tetragonal intermetallic Sr2MgAg (P4/mmm) by HSE03+SOC (remark: doubtful) -> mean Fermi velocity 4.344 10⁵ m/s
monoclinic Pt3Se4Te2 (Cm), two-dimensional structure, 1 monolayer by vdW-DF3-opt2 (remark: doubtful) -> electron affinity 4.21 eV